1. orthorhombic EuCuGa2 (space group Cmcm, #63): DFT (r2SCAN) minimum copper–gallium bond distance d_min 2.48 Å, minimum europium–copper bond distance d_min 3.11 Å
2. Na2TlNpBr8 (space group P2/m): r2SCAN+rVV10 minimum neptunium–bromine bond distance d_min 2.74 Å, minimum thallium–bromine bond distance d_min 2.83 Å, minimum sodium–bromine bond distance d_min 2.87 Å
3. rhombohedral Ba4NpSe6 (space group R-3c, #167): r2SCAN+rVV10 minimum neptunium–selenium bond distance d_min 2.83 Å, minimum barium–selenium bond distance d_min 3.24 Å
4. orthorhombic GdAl (space group Pbcm, #57): DFT (r2SCAN) NN Al–Al separation 2.71 Å, minimum gadolinium–aluminum bond distance d_min 3.10 Å
5. tetragonal BaMg30FeO32 (space group P4/mmm, #123): r2SCAN+U minimum iron–oxygen bond distance d_min 1.90 Å, minimum magnesium–oxygen bond distance d_min 1.90 Å, minimum barium–oxygen bond distance d_min 2.37 Å
6. monoclinic Ba3La2Ge4 (space group P2_1/c, #14): DFT (r2SCAN) NN Ge–Ge separation 2.57 Å, minimum lanthanum–germanium bond distance d_min 3.16 Å, minimum barium–germanium bond distance d_min 3.36 Å
7. Tl2BaThSe4 (space group P2/m): r2SCAN+rVV10 minimum thorium–selenium bond distance d_min 2.87 Å, minimum barium–selenium bond distance d_min 3.20 Å, minimum thallium–selenium bond distance d_min 3.23 Å
8. monoclinic CsK2Na3Br6 (space group C2/m, #12): r2SCAN+rVV10 minimum sodium–bromine bond distance d_min 2.93 Å, minimum potassium–bromine bond distance d_min 3.26 Å, minimum cesium–bromine bond distance d_min 3.42 Å
9. hexagonal KRh2In9 (space group P6/mmm, #191): DFT (r2SCAN) minimum rhodium–indium bond distance d_min 2.58 Å, minimum potassium–indium bond distance d_min 3.85 Å
10. tetragonal CaYRh4Ge4 (space group P4/mmm, #123): DFT (r2SCAN) minimum rhodium–germanium bond distance d_min 2.43 Å, minimum yttrium–germanium bond distance d_min 3.18 Å, minimum calcium–germanium bond distance d_min 3.20 Å
11. Sr4AsPBr2 (space group P2/m): r2SCAN+rVV10 minimum strontium–phosphorus bond distance d_min 3.00 Å, minimum strontium–arsenic bond distance d_min 3.04 Å, minimum strontium–bromine bond distance d_min 3.32 Å
12. CeUH2I4 (space group P-6m2): r2SCAN+rVV10 minimum cerium–hydrogen bond distance d_min 2.39 Å, minimum uranium–hydrogen bond distance d_min 2.39 Å, minimum uranium–iodine bond distance d_min 3.22 Å, minimum cerium–iodine bond distance d_min 3.23 Å
13. Mg2PdAl3 (space group R-3m): DFT (r2SCAN) minimum palladium–aluminum bond distance d_min 2.60 Å, minimum magnesium–aluminum bond distance d_min 3.03 Å
14. tetragonal Cs2InV2F7 (space group I4/mmm, #139): r2SCAN+U minimum vanadium–fluorine bond distance d_min 2.08 Å, minimum indium–fluorine bond distance d_min 2.98 Å, minimum cesium–fluorine bond distance d_min 3.00 Å
15. orthorhombic ZrAu6Zn5 (space group Cmmm, #65): DFT (r2SCAN) minimum gold–zinc bond distance d_min 2.68 Å, minimum zirconium–gold bond distance d_min 2.84 Å
16. triclinic RbRu(HF2)F4 (space group P1, #1): DFT (r2SCAN) minimum hydrogen–fluorine bond distance d_min 1.12 Å, minimum ruthenium–fluorine bond distance d_min 1.86 Å, minimum rubidium–fluorine bond distance d_min 2.84 Å